{"compound": "Cd3Hg2Se2Te3", "space_group": "R3m", "method": "hybrid DFT (HSE06)", "remark": "doubtful: it includes the strain energy of another functional's geometry", "enthalpy of formation [eV atom⁻¹]": -0.50}
{"compound": "NbAg5", "space_group": "P4/mmm", "method": "DFT (LDA)", "enthalpy of formation [eV atom⁻¹]": 0.08}
{"compound": "Ge2IrNi", "space_group": "Pmc21", "method": "PET-OMat-S (machine-learned potential)", "enthalpy of formation [eV atom⁻¹]": -0.30}
{"compound": "As4BeGe2Zn", "space_group": "I-4", "method": "r2SCAN-L", "remark": "doubtful: it includes the strain energy of another functional's geometry", "enthalpy of formation [eV atom⁻¹]": -0.20}
{"compound": "CsGaS2-mC16", "method": "DFT (LDA)", "remark": "doubtful: it includes the strain energy of another functional's geometry", "enthalpy of formation [eV atom⁻¹]": -1.14}
{"compound": "Al3Ga2Sc", "space_group": "P-4m2", "method": "TM", "enthalpy of formation [eV atom⁻¹]": -0.22}
{"compound": "NaBaSb", "space_group": "F-43m", "method": "MS2", "enthalpy of formation [eV atom⁻¹]": -0.83}
{"compound": "B4MoTa2", "space_group": "Immm", "method": "r2SCAN+SOC", "enthalpy of formation [eV atom⁻¹]": -0.64}
{"compound": "La3LuP3Sb3Y2", "space_group": "Cm", "method": "r2SCAN+rVV10", "enthalpy of formation [eV atom⁻¹]": -1.59}
{"compound": "GaIn3PSb3", "space_group": "R3m", "method": "DFT (LDA)", "enthalpy of formation [eV atom⁻¹]": -0.11}
{"compound": "MgO2Zn", "space_group": "I-42d", "method": "DFT (PBEsol)", "enthalpy of formation [eV atom⁻¹]": -2.05}
{"compound": "Ag5In", "space_group": "P4/mmm", "method": "DFT (PBEsol)", "enthalpy of formation [eV atom⁻¹]": 0.01}
{"compound": "MgPb2S2SnTe2", "space_group": "P2/m", "method": "r2SCAN+rVV10", "enthalpy of formation [eV atom⁻¹]": -0.62}
{"compound": "NbGaCl6", "space_group": "R-3", "method": "optB88-vdW", "enthalpy of formation [eV atom⁻¹]": -1.39}
{"compound": "Pb6S2Se3Te", "space_group": "Cm", "method": "r2SCAN+rVV10", "remark": "doubtful: it includes the strain energy of another functional's geometry", "enthalpy of formation [eV atom⁻¹]": -0.67}
{"compound": "BaGa3Sn", "space_group": "I4mm", "method": "PET-OMAD-S (machine-learned potential)", "enthalpy of formation [eV atom⁻¹]": -0.43}
{"compound": "ZrFe5", "space_group": "F-43m", "method": "DFT (PBEsol)", "enthalpy of formation [eV atom⁻¹]": -0.14}
{"compound": "Al3As5BGa", "space_group": "R3m", "method": "SevenNet-l3i5 (machine-learned potential)", "enthalpy of formation [eV atom⁻¹]": -0.27}
{"compound": "C4TaTi2V3", "space_group": "C2", "method": "r2SCAN+SOC", "enthalpy of formation [eV atom⁻¹]": -0.76}
{"compound": "N3TaV2", "space_group": "P31m", "method": "DFT (PBEsol)", "enthalpy of formation [eV atom⁻¹]": -0.91}
{"compound": "HfTiSn2C4", "space_group": "P3m1", "method": "r2SCAN+D3(BJ)", "enthalpy of formation [eV atom⁻¹]": 0.19}
{"compound": "BaGe2PdSi", "space_group": "I4mm", "method": "r2SCAN+SOC", "enthalpy of formation [eV atom⁻¹]": -0.55}
{"compound": "AgSc3Se8Y2", "space_group": "R3m", "method": "DFT (r2SCAN)", "enthalpy of formation [eV atom⁻¹]": -1.81}
{"compound": "IrRh5V2", "space_group": "I4/mmm", "method": "r2SCAN+rVV10", "remark": "doubtful: it includes the strain energy of another functional's geometry", "enthalpy of formation [eV atom⁻¹]": -0.44}
{"compound": "CN4Ta2W3", "space_group": "P-6m2", "method": "hybrid DFT (HSE06)", "remark": "doubtful: it includes the strain energy of another functional's geometry", "enthalpy of formation [eV atom⁻¹]": -0.40}
{"compound": "AsHfN", "space_group": "P4/nmm", "method": "TPSS", "remark": "doubtful: it includes the strain energy of another functional's geometry", "enthalpy of formation [eV atom⁻¹]": -1.14}
{"compound": "Cu2ScY", "space_group": "P4/mmm", "method": "DFT (PBEsol)", "enthalpy of formation [eV atom⁻¹]": -0.24}
{"compound": "IrRh2Pt", "space_group": "I4/mmm", "method": "DFT (r2SCAN)", "enthalpy of formation [eV atom⁻¹]": -0.02}
{"compound": "InKSe2", "space_group": "P-3m1", "method": "DFT (PBEsol)", "enthalpy of formation [eV atom⁻¹]": -0.85}
{"compound": "CWZr", "space_group": "P-62m", "method": "WC", "remark": "doubtful: it includes the strain energy of another functional's geometry", "enthalpy of formation [eV atom⁻¹]": 0.04}
{"compound": "I6In2LuRb", "space_group": "R3", "method": "DFT (r2SCAN)", "enthalpy of formation [eV atom⁻¹]": -1.30}
{"compound": "GaHfRh4Zn2", "space_group": "P4/mmm", "method": "hybrid DFT (HSE06)", "enthalpy of formation [eV atom⁻¹]": -0.97}